DFT results

## Si2H6(ads) → SiH3SiH2(ads) + H(ads) on Mo(110) at a N(CH3)2 precoverage of 4.5 nm⁻², 1.12 nm² cell
rev-vdW-DF2 results
remark: the saddle is mainly another motion than the bond's breaking
Si-H distance in the transition state (breaking bond): 1.58 Å
magnitude of the transition state's imaginary frequency (rigid slab): 73 cm-1
net Bader charge on the adsorbate in the transition state: -0.11 e
zero-point correction to the forward barrier: -0.01 eV

## SiH2I* dissociation into SiHI* and H* on the Si-terminated C49-TiSi2(021) surface (a < c < b)
rev-vdW-DF2 results
Si-H distance in the transition state (breaking bond): 2.37 Å
magnitude of the transition state's imaginary frequency (rigid slab): 89 cm-1
net Bader charge on the adsorbate in the transition state: -0.84 e
zero-point correction to the forward barrier: -0.10 eV